cyclo[C(CH₂CH₃)(SiI)CHCHCHCH]* decomposition to adsorbed ethylcyclopentadienyl and SiI* over Si-terminated CoSi₂(111)
functional: harmonic transition-state theory on r²SCAN+rVV10//rev-vdW-DF2
remark: the same calculation in rev-vdW-DF2 missed its lab check on barriers
base-10 logarithm of the forward reaction rate constant in s⁻¹ at 200 °C: 3.5
base-10 logarithm of the forward reaction rate constant in s⁻¹ at 300 °C: 5.5
base-10 logarithm of the forward reaction rate constant in s⁻¹ at 400 °C: 6.8
300 °C reverse rate constant per site at unit coverages, log10(k/s⁻¹): 0.0

*CH₃CNHCH₂ → *CH₃CNHCH + *H over Ru(0001)
functional: harmonic transition-state theory on RPBE//rev-vdW-DF2
base-10 logarithm of the forward reaction rate constant in s⁻¹ at 200 °C: 12.2
base-10 logarithm of the forward reaction rate constant in s⁻¹ at 300 °C: 12.5
base-10 logarithm of the forward reaction rate constant in s⁻¹ at 400 °C: 12.8
300 °C reverse rate constant per site at unit coverages, log10(k/s⁻¹): 7.6

elementary step Al(CH₃)₃Cl* + * → Al(CH₃)₃* + Cl* on Al₃Ti(110) with Al termination
functional: harmonic transition-state theory on optB88-vdW//rev-vdW-DF2
remark: the same calculation in rev-vdW-DF2 missed its lab check on barriers; only an estimate, as no saddle converged
base-10 logarithm of the forward reaction rate constant in s⁻¹ at 200 °C: 11.4
base-10 logarithm of the forward reaction rate constant in s⁻¹ at 300 °C: 11.9
base-10 logarithm of the forward reaction rate constant in s⁻¹ at 400 °C: 12.2
300 °C reverse rate constant per site at unit coverages, log10(k/s⁻¹): 11.4

surface reaction CHCHC(CHC)CHC(ads) + O(ads) → CCHC(CHC)CHC(ads) + OH(ads) on Co(0001)
functional: harmonic transition-state theory on RPBE//rev-vdW-DF2
log₁₀(k_1/s⁻¹), forward step, per site with θ = 1 for each adsorbed reactant, T = 200 °C: 0.8
log₁₀(k_1/s⁻¹), forward step, per site with θ = 1 for each adsorbed reactant, T = 300 °C: 3.0
log₁₀(k_1/s⁻¹), forward step, per site with θ = 1 for each adsorbed reactant, T = 400 °C: 4.5
300 °C reverse rate constant per site at unit coverages, log10(k/s⁻¹): 5.6

*CH₃CH₂OH → *CH₂CH₂OH + *H over Cu(111)
functional: harmonic transition-state theory on r²SCAN+rVV10//rev-vdW-DF2
remark: the same calculation in rev-vdW-DF2 missed its lab check on barriers
base-10 logarithm of the forward reaction rate constant in s⁻¹ at 200 °C: -1.1
base-10 logarithm of the forward reaction rate constant in s⁻¹ at 300 °C: 1.1
base-10 logarithm of the forward reaction rate constant in s⁻¹ at 400 °C: 2.7
300 °C reverse rate constant per site at unit coverages, log10(k/s⁻¹): 6.5
log10 of the fraction of gas-phase collisions with the surface that lead to reaction at 300 °C: -9.4

surface reaction RhCl(CO)₂(ads) → RhCl(CO)(ads) + CO(ads) on Rh(111) at an initial CO coverage of 7.9 nm⁻², cell cross-section 1.01 nm^2
functional: harmonic transition-state theory on r²SCAN+rVV10//rev-vdW-DF2
remark: the same calculation in rev-vdW-DF2 missed its lab check on clean surfaces' barriers; an adsorbed state may be short-lived; the slab's lower magnetic state isn't used; may be too fast, as any rise to the separated fragments isn't counted
base-10 logarithm of the forward reaction rate constant in s⁻¹ at 200 °C: 9.2
base-10 logarithm of the forward reaction rate constant in s⁻¹ at 300 °C: 9.8
base-10 logarithm of the forward reaction rate constant in s⁻¹ at 400 °C: 10.2

elementary step CH₃O* + * → HCHO* + H* on NbSi₂(10-12) with Si termination
functional: harmonic transition-state theory on RPBE//rev-vdW-DF2
base-10 logarithm of the forward reaction rate constant in s⁻¹ at 200 °C: -3.7
base-10 logarithm of the forward reaction rate constant in s⁻¹ at 300 °C: -0.9
base-10 logarithm of the forward reaction rate constant in s⁻¹ at 400 °C: 1.0

reaction Ta(CO)* → Ta* + CO* on N-terminated ε-TaN(10-11)
functional: harmonic transition-state theory on optB88-vdW//rev-vdW-DF2
remark: the same calculation in rev-vdW-DF2 missed its lab check on barriers
base-10 logarithm of the forward reaction rate constant in s⁻¹ at 200 °C: 2.1
base-10 logarithm of the forward reaction rate constant in s⁻¹ at 300 °C: 4.2
base-10 logarithm of the forward reaction rate constant in s⁻¹ at 400 °C: 5.6

*SiF₄ → *SiF₃ + *F over Mo(110)
functional: harmonic transition-state theory on optB88-vdW//rev-vdW-DF2
remark: the same calculation in rev-vdW-DF2 missed its lab check on barriers; the saddle is mainly another motion than the bond's breaking
base-10 logarithm of the forward reaction rate constant in s⁻¹ at 200 °C: 10.1
base-10 logarithm of the forward reaction rate constant in s⁻¹ at 300 °C: 10.4
base-10 logarithm of the forward reaction rate constant in s⁻¹ at 400 °C: 10.7
300 °C reverse rate constant per site at unit coverages, log10(k/s⁻¹): 2.8
log10 of the fraction of gas-phase collisions with the surface that lead to reaction at 300 °C: -2.0

the reaction Ir(hfac)(CO)2* + O* → Ir(CO)2* + CF3C(O)2CHC(CF3)O* on Ir(111), hfac: hexafluoroacetylacetonate
functional: harmonic transition-state theory on RPBE//rev-vdW-DF2
remark: only an estimate, as no saddle converged
log₁₀(k_1/s⁻¹), forward step, per site with θ = 1 for each adsorbed reactant, T = 200 °C: -5.0
log₁₀(k_1/s⁻¹), forward step, per site with θ = 1 for each adsorbed reactant, T = 300 °C: -1.5
log₁₀(k_1/s⁻¹), forward step, per site with θ = 1 for each adsorbed reactant, T = 400 °C: 0.9
300 °C reverse rate constant per site at unit coverages, log10(k/s⁻¹): -4.9

reaction of adsorbed IrCl(CO)₃ with adsorbed Al to form adsorbed Ir(CO)₃ and adsorbed AlCl on Al/Ir-terminated IrAl(110)
functional: harmonic transition-state theory on rev-vdW-DF2
remark: this method missed its lab check on barriers; only an estimate, as no saddle converged
log₁₀(k_1/s⁻¹), forward step, per site with θ = 1 for each adsorbed reactant, T = 200 °C: 13.0
log₁₀(k_1/s⁻¹), forward step, per site with θ = 1 for each adsorbed reactant, T = 300 °C: 13.1
log₁₀(k_1/s⁻¹), forward step, per site with θ = 1 for each adsorbed reactant, T = 400 °C: 13.1
300 °C reverse rate constant per site at unit coverages, log10(k/s⁻¹): -2.2

reaction CCHCHCHC* → CHCHCHC* + C* on Si-terminated hexagonal MoSi2(10-11)
functional: harmonic transition-state theory on RPBE//rev-vdW-DF2
remark: the saddle has no imaginary mode on a rigid slab; the surface itself rearranges; the barrier may be too low, as DFT didn't follow the whole path
base-10 logarithm of the forward reaction rate constant in s⁻¹ at 200 °C: -9.0
base-10 logarithm of the forward reaction rate constant in s⁻¹ at 300 °C: -5.3
base-10 logarithm of the forward reaction rate constant in s⁻¹ at 400 °C: -2.6
300 °C reverse rate constant per site at unit coverages, log10(k/s⁻¹): -1.1

SiI₂OCH(CH₃)₂* → SiIOCH(CH₃)₂* + I* on the Si-terminated C54-TiSi₂(111) surface
functional: harmonic transition-state theory on rev-vdW-DF2
remark: this method missed its lab check on barriers
base-10 logarithm of the forward reaction rate constant in s⁻¹ at 200 °C: 11.2
base-10 logarithm of the forward reaction rate constant in s⁻¹ at 300 °C: 11.5
base-10 logarithm of the forward reaction rate constant in s⁻¹ at 400 °C: 11.7
300 °C reverse rate constant per site at unit coverages, log10(k/s⁻¹): 10.5

NiCl₂(ads) → NiCl(ads) + Cl(ads) on NiSi(111) with mixed Ni/Si termination
functional: harmonic transition-state theory on rev-vdW-DF2
remark: this method missed its lab check on barriers; it probably has a faster way to split
base-10 logarithm of the forward reaction rate constant in s⁻¹ at 200 °C: 10.4
base-10 logarithm of the forward reaction rate constant in s⁻¹ at 300 °C: 10.8
base-10 logarithm of the forward reaction rate constant in s⁻¹ at 400 °C: 11.1
300 °C reverse rate constant per site at unit coverages, log10(k/s⁻¹): 4.3
log10 of the fraction of gas-phase collisions with the surface that lead to reaction at 300 °C: 0.0

reaction SiBr2Cl* → SiBrCl* + Br* on Si-terminated ZrSi2(021) (axes c < a < b)
functional: harmonic transition-state theory on r²SCAN+rVV10//rev-vdW-DF2
remark: the same calculation in rev-vdW-DF2 missed its lab check on barriers
base-10 logarithm of the forward reaction rate constant in s⁻¹ at 200 °C: 9.6
base-10 logarithm of the forward reaction rate constant in s⁻¹ at 300 °C: 10.1
base-10 logarithm of the forward reaction rate constant in s⁻¹ at 400 °C: 10.4
300 °C reverse rate constant per site at unit coverages, log10(k/s⁻¹): 2.3

the reaction Ti(NH2)Br4* → Ti(NH2)Br3* + Br* on N/Ti-terminated TiN(100)
functional: harmonic transition-state theory on rev-vdW-DF2
remark: this method missed its lab check on barriers
base-10 logarithm of the forward reaction rate constant in s⁻¹ at 200 °C: 7.4
base-10 logarithm of the forward reaction rate constant in s⁻¹ at 300 °C: 8.3
base-10 logarithm of the forward reaction rate constant in s⁻¹ at 400 °C: 8.9
300 °C reverse rate constant per site at unit coverages, log10(k/s⁻¹): 0.5